{"compound": "B1 indium nitride", "system": "Bi-on-In substitution, 1 in 16", "method": "r²SCAN", "lattice constant a [Å]": 4.697, "mean distance from the doped site to its 6 nearest neighbours [Å]": 2.444, "change in volume per atom [%]": 2.243}
{"compound": "Ta₃W₃C₂N₄", "space_group": "P3m1, no. 156", "system": "vanadium-on-W substitution (site 2 of 3), 16.7% V", "method": "r²SCAN", "lattice constant a [Å]": 2.916, "lattice constant c [Å]": 17.05, "mean distance from the doped site to its 6 nearest neighbours [Å]": 2.145, "change in volume per atom [%]": -0.919}
{"compound": "Cu₂Te₂O₅Cl₂", "space_group": "P4̄, no. 81", "system": "S-on-Cl substitution, 25% S", "method": "r²SCAN", "remark": "not the ground state", "lattice constant a [Å]": 7.736, "lattice constant c [Å]": 6.211, "mean distance from the doped site to its nearest neighbour [Å]": 2.154, "change in volume per atom [%]": -0.760}
{"compound": "Cs2SnCl2At2", "space_group": "I4/mmm", "system": "Ga substituting for Sn, 1 in 5", "method": "r²SCAN", "lattice constant a [Å]": 5.601, "lattice constant c [Å]": 19.29, "mean distance from the doped site to its 4 nearest neighbours [Å]": 2.742, "change in volume per atom [%]": -2.184}
{"compound": "thortveitite-type indium germanate", "system": "Ta-on-Ge substitution, 1 in 8", "method": "r²SCAN", "lattice constant a [Å]": 6.713, "lattice constant b [Å]": 8.898, "lattice constant c [Å]": 4.999, "mean distance from the doped site to its 4 nearest neighbours [Å]": 1.860, "change in volume per atom [%]": 2.317}
{"compound": "InAlS₂", "space_group": "Ima2, no. 46", "system": "Sn-on-Al substitution, 1 in 8", "method": "r²SCAN", "lattice constant a [Å]": 6.922, "lattice constant b [Å]": 9.273, "lattice constant c [Å]": 6.146, "mean distance from the doped site to its 4 nearest neighbours [Å]": 2.559, "change in volume per atom [%]": 2.904}
{"compound": "HfTi₂N", "space_group": "Cmmm, no. 65", "system": "Si-on-Ti substitution, 1 in 18", "method": "r²SCAN", "lattice constant a [Å]": 4.584, "lattice constant b [Å]": 8.418, "lattice constant c [Å]": 3.038, "mean distance from the doped site to its 2 nearest neighbours [Å]": 1.969, "change in volume per atom [%]": -1.087}
{"compound": "RaPdO₃", "space_group": "P6₃mc, no. 186", "method": "r²SCAN", "lattice constant a [Å]": 5.861, "lattice constant c [Å]": 5.331}
{"compound": "tungsten trioxide", "space_group": "P6₃cm, no. 185", "system": "Se-on-O substitution (next to 1 W), 1 in 18", "method": "HSE06", "lattice constant a [Å]": 7.362, "lattice constant c [Å]": 7.745, "mean distance from the doped site to its nearest neighbour [Å]": 2.453, "change in volume per atom [%]": 1.464}
{"compound": "zinc molybdate", "space_group": "P2/c, no. 13", "system": "Mn-on-Zn substitution, 1 in 4", "method": "r²SCAN", "lattice constant a [Å]": 4.693, "lattice constant b [Å]": 5.737, "lattice constant c [Å]": 4.889, "mean distance from the doped site to its 6 nearest neighbours [Å]": 2.114, "change in volume per atom [%]": 0.675}
{"compound": "Ru₄GeSi₃", "space_group": "P4/mmm, no. 123", "system": "As-on-Ge substitution, 1 in 4", "method": "r²SCAN", "lattice constant a [Å]": 2.930, "lattice constant c [Å]": 11.85, "mean distance from the doped site to its 8 nearest neighbours [Å]": 2.615, "change in volume per atom [%]": 0.340}
{"compound": "RuO2", "space_group": "Pa-3", "system": "Sc substituting for Ru, 1 in 8", "method": "r²SCAN", "lattice constant a [Å]": 4.874, "mean distance from the doped site to its 6 nearest neighbours [Å]": 2.104, "change in volume per atom [%]": 2.200}